Simulation summary

[r2SCAN+rVV10] Cd30SnSe21S11(010) (No. 8): surface energy = 0.52 J/m2
[DFT-r2SCAN] K2WO4 (potassium tungsten oxide) (No. 12): shear modulus = 10 GPa, Young's modulus = 28 GPa
[DFT-r2SCAN] Sc2In2Ta2N3 (scandium indium tantalum nitride) (No. 164): calculated band gap = 0.00 eV
[DFT-r2SCAN] Ga4SnGeS2(121) (No. 82): surface energy = 0.58 J/m2
[DFT-r2SCAN] intermetallic CuAg3Zn2(310) (No. 12), slab: large: adsorption energy of H by r2SCAN = -0.09 eV, adsorption energy of CO by r2SCAN = -0.79 eV, adsorption energy of H less that of CO by r2SCAN = 0.70 eV
[r2SCAN+rVV10] Ba5(BO3)3Br (No. 4): density = 4.98 g/cm³, energy above competing phases = 23 meV/atom, cohesive energy = 6.20 eV/atom
[DFT-r2SCAN] Ti8As2S9 (No. 12): volume = 19.3 Å³/atom
[r2SCAN+U] NaNi2Al2Ge2SbO12 (No. 5): net magnetic moment = 0.00 μB/atom
[DFT-HSE06] K2Zn21Se22 (P-4m2): calculated least direct gap = 2.27 eV
[DFT-r2SCAN] V48Ga15BC15N (P1): formation energy = -0.51 eV/atom
[DFT-r2SCAN] Li2Si2O3Se2 (No. 3): calculated band gap = 4.20 eV
[DFT-r2SCAN] Ni3Ga3Ge (nickel gallium germanide) (No. 166): volume = 13.3 Å³/atom
[DFT-r2SCAN] CsDyZnSe3 (Cmcm) (remark: 4f moments left out): net magnetic moment = 0.00 μB/atom
[DFT-r2SCAN] Mo3Te3S (No. 148): volume = 25.2 Å³/atom
[DFT-r2SCAN] Ca4Tc5O20 (calcium technetium oxide) (No. 15): bulk modulus = 61 GPa
[DFT-r2SCAN] Pd2AgAs6 (Pca21): shear modulus = 46 GPa, Young's modulus = 119 GPa